Calculated properties

Within harmonic transition-state theory on r²SCAN+rVV10//rev-vdW-DF2, CH2C(CH2)CO(ads) → CH2CCH2(ads) + CO(ads) on Ru(0001) (remark: the same calculation in rev-vdW-DF2 missed its lab check on barriers) is found to have a log10 k_fwd (s⁻¹) at 200 °C of 9.0, a log10 k_fwd (s⁻¹) at 300 °C of 9.8, a log10 k_fwd (s⁻¹) at 400 °C of 10.4 and a log10 of the backward rate constant in site⁻¹ s⁻¹ at 300 °C and unit coverages of 3.0. The reaction Ir* + HCOOH(g) → Ir(HCOO)(g) + 0.5 H2(g) at the added Ir atom (originally bonded to 3 Ir) on Ir(111) with an adatom (1.59 nm² cell) was studied in RPBE//r²SCAN+rVV10 (remark: not checked against measurements; another spin state is close in energy; its electronic state is in doubt), where its overall reaction energy, normalized per atom removed equals 4.22 eV. Within PBE0-D3(BJ), gaseous Cu(acac)(NH3) (acac: acetylacetonato) is found to have a shortest Cu-O distance, centre to ligand of 1.854 Å, a longest copper-oxygen distance from centre to ligand of 2.149 Å, a Cu-N bond length (central atom to ligand) of 1.924 Å, a partial charge on the central Cu from IAO population analysis of 0.63 e and an atoms-in-molecules (AIM) charge of the central Cu atom of 0.64 e. Within rev-vdW-DF2, the Langmuir–Hinshelwood step Al(CH3CH(CH2)CH3)2* + TiCl4* → Al(CH3CH(CH2)CH3)2Cl* + TiCl3* on the Al-terminated Al3Ti(110) slab (remark: this method missed its lab check; further bonds break past the saddle) is found to have an energy barrier measured from the isolated adsorbed reactants of 0.62 eV. Within HSE06-D3//r²SCAN+rVV10, AlMe2(OiPr) adsorbed on amorphous SiO2 with 4.1 Si-CH3 per nm² (coverage 0.69 per nm², intact) (remark: not checked against measurements; one small patch, and a learned potential made the glass; counts from the monomer, though the vapour can be largely dimers) is found to have an adsorption energy E_ads (negative = exothermic) of -1.38 eV. Within transition-state theory on r²SCAN+rVV10, a single Pt adatom on Pt(110)-(1×2), with missing rows (remark: this method missed its lab check on barriers; the program warned about an electronic state; the slab's magnetism may be an artefact) is found to have an adatom hop rate per path along the easy diffusion direction at 25 °C of 7.9e-08 s⁻¹, an adatom hop rate per path along the easy diffusion direction at 100 °C of 0.00067 s⁻¹, an adatom hop rate per path along the easy diffusion direction at 250 °C of 20 s⁻¹ and an adatom hop rate per path along the easy diffusion direction at 400 °C of 6200 s⁻¹. the isolated neutral He–Ba diatomic system (lowest electronic state found) was studied in scalar-relativistic r²SCAN, where its energy of the highest occupied orbital at an internuclear distance of 2.4 Å equals -3.00 eV, its energy of the highest occupied orbital at an internuclear distance of 2.6 Å equals -3.03 eV, its energy of the highest occupied orbital at an internuclear distance of 2.8 Å equals -3.06 eV, its energy of the highest occupied orbital at an internuclear distance of 3 Å equals -3.09 eV, its energy of the highest occupied orbital at an internuclear distance of 3.25 Å equals -3.11 eV and its energy of the highest occupied orbital at an internuclear distance of 3.5 Å equals -3.12 eV. A Zn atom (neighbours O at 1.88, 2.03, 2.03 and 2.06 Å; H at 2.00 Å; nearest metal Ga at 2.78 Å; 2.0 Å from the defect) at interstitial H (charge 0; as H on metal; nearest metals Zn at 1.7 Å, Zn at 2.0 Å, Ga at 3.0 Å, Ga at 3.1 Å and Ga at 3.1 Å) in non-crystalline Ga-Zn oxide of metal composition Ga:Zn = 1:1 was studied in LAK on r²SCAN geometries (remark: a learned potential made the glass; the isotropic part lacks core polarization; this form is never the stable one in HSE06), where its isotropic ⁶⁷Zn hyperfine coupling constant equals -34.4 MHz, its ⁶⁷Zn hyperfine coupling Axx (smallest-magnitude principal value) equals -24.6 MHz, its ⁶⁷Zn hyperfine principal value (intermediate in magnitude) equals -33.0 MHz and its principal ⁶⁷Zn HFCC (largest in magnitude) equals -45.6 MHz. A C atom (in C12H13Ru; bonded to 2 C and Ru, and to Ru of the surface) of reacted (benzene)(1,3-cyclohexadiene)ruthenium (split into C12H13Ru (on Al and Ru) and H (on Ru)) on bare RuAl(110) (coverage 1.00 per nm²) was studied in RPBE ΔSCF on r²SCAN+rVV10 geometries (remark: its lab check passed, but had no case like this; other products may be lower), where its C 1s XPS peak position on a Fermi-referenced binding-energy scale calibrated with one measured line equals 284.20 eV. Ti3AlC2 MAX phase (r2SCAN structure) was studied in r²SCAN + Boltzmann transport with a constant mean free path (remark: this method missed its lab check; so anisotropic that a polycrystal's value can lie far from the mean), where its weak-field ordinary Hall coefficient at 295 K with the magnetic field along the a axis equals 4.06 ×10⁻¹⁰ m³/C, its RH (ordinary, B → 0, B ∥ c, T = 295 K, negative if electron-like) equals 3.39 ×10⁻¹⁰ m³/C and its direction-averaged initial slope dρ_H/dB of the ordinary Hall resistivity at 295 K (negative if electron-like) equals 3.84 ×10⁻¹⁰ m³/C. *CCHCHCCCHO → *CCHCHCCCO + *H over Mo(111) was studied in harmonic transition-state theory on rev-vdW-DF2 (remark: this method missed its lab check on barriers), where its log10 k_fwd (s⁻¹) at 200 °C equals 8.0, its log10 k_fwd (s⁻¹) at 300 °C equals 8.9, its log10 k_fwd (s⁻¹) at 400 °C equals 9.5 and its log10 of the backward rate constant in site⁻¹ s⁻¹ at 300 °C and unit coverages equals 5.1. An In atom (bonded to 5 O; to 6 O without the defect; 2.43 Å from the defect) at an O vacancy (charge +2; the missing O was bonded to 2 In and 1 Zn; nearest metals Zn at 2.1 Å, In at 2.2 Å, In at 2.4 Å, Ga at 3.1 Å and Ga at 3.4 Å) in InGaZnO4 in the amorphous state was studied in r²SCAN (remark: such values missed their lab check, which had only other elements; a learned potential made the glass), where its ¹¹⁵In NQCC (C_Q) equals 222 MHz and its EFG asymmetry parameter η equals 0.81. the gas-phase dissociative ionization e⁻ + ZrCl(NMe2)2 → Zr(NMe2)2 + Cl⁺ + 2 e⁻ was studied in ωB97M-V//ωB97X-D3(BJ) (remark: not checked against measurements; a ground state's spin is unsure; spin-contaminated), where its thermochemical threshold at 0 K equals 18.44 eV. Within harmonic transition-state theory on r²SCAN+rVV10//rev-vdW-DF2, the reaction AlHF* → AlH* + F* on Rh(111) (remark: the same calculation in rev-vdW-DF2 missed its lab check on barriers; a bond is so stretched that an adsorbate may be little more than its pieces; the slab's lower magnetic state isn't used) is found to have a log10 k_fwd (s⁻¹) at 200 °C of -13.0, a log10 k_fwd (s⁻¹) at 300 °C of -8.5 and a log10 k_fwd (s⁻¹) at 400 °C of -5.4. The reaction Ga(NMe2)2* + F* + HNMe2(g) → Ga(NMe2)3* + HF(g) at a top Ga atom (originally bonded to 5 F) on GaF3(01-12), fivefold site (2.01 nm² cell) was studied in RPBE//r²SCAN+rVV10 (remark: not checked against measurements; a state may be metastable), where its reaction energy for uptake of the ligand equals 1.13 eV. Within HSE06, an O vacancy with added F near the interface of amorphous Al2O3 on amorphous SiO2 (0.6 Å into the amorphous Al2O3 from interface 1) (remark: one site in one model) is found to have a net spin moment of the cell at charge 0 of 1 μ_B, a shortest bond length of the F atom, to Si, charge state 0 of 1.629 Å, an atomic charge of F in the intrinsic atomic orbital basis, charge state 0 of -0.46 e and a largest atomic Hirshfeld spin population, on Al, charge state 0 of 0.32 μ_B.